{"compound": "hexagonal Cr₃N", "space_group": "P6₃22", "method": "HSE06", "calculated bandgap energy [eV]": 0.00}
{"compound": "monoclinic Ag₃BaSb₂", "space_group": "C2/m", "system": "(110) facet, 4.4 Å film", "method": "HISS", "calculated bandgap energy [eV]": 0.40}
{"compound": "GdAu2In", "space_group": "Fm-3m", "system": "(110) surface, 4.9 Å film", "method": "HSE06", "calculated bandgap energy [eV]": 0.00}
{"compound": "tetragonal CeRh₂Sn₂", "space_group": "P4/nmm", "system": "(100) facet, 4.4 Å film", "method": "r²SCAN", "calculated bandgap energy [eV]": 0.00}
{"compound": "rhombohedral ordered ScTe₀.₅Se₀.₅", "space_group": "R3̄m", "method": "HISS", "calculated bandgap energy [eV]": 0.00}
{"compound": "Pt₅Rh₄", "system": "(110) film, about 12 Å thick ({100} on the underlying cubic axes)", "method": "PBEsol", "calculated bandgap energy [eV]": 0.00}
{"compound": "tetragonal ordered PbS₀.₆Se₀.₄", "space_group": "I4/mmm", "method": "HSE06", "calculated bandgap energy [eV]": 0.77}
{"compound": "tetragonal O₅VW", "space_group": "P4/n", "method": "PBEsol+DMFT", "calculated bandgap energy [eV]": 0.83}
{"compound": "orthorhombic AlGaInP₃", "space_group": "Cmc2₁", "system": "(110) facet, 3.9 Å film", "method": "r²SCAN", "calculated bandgap energy [eV]": 2.59}
{"compound": "Sr2MgAg", "space_group": "P4/mmm", "system": "(110) surface, 8.3 Å film", "method": "HSE06", "calculated bandgap energy [eV]": 0.00}
{"compound": "tetragonal CuIn₂Pd₃", "space_group": "P4/mmm", "system": "(110) facet, 4.6 Å film", "method": "HSE06", "calculated bandgap energy [eV]": 0.00}
{"compound": "rhombohedral BeHgS₄Zn₂", "space_group": "R3m", "system": "(112̄0) facet, 3.8 Å film", "method": "HSE06", "calculated bandgap energy [eV]": 3.58}